According to DFT-r2SCAN, the recoil ejection of Cl from the surface of Si(111) with one Si-H bond per outermost atom, of which 0.9 per nm² are converted to Si-Cl (primary knock-on atom Cl in the topmost position, 1 Cl–Si bond to the slab, directed along the normal toward vacuum, 1.15 nm² cell, 0 K) (remark: Bader's method divides the host's own bonds unreliably) has a mean Bader charge of the Si bonded to it (before the kick) of 0.46 e.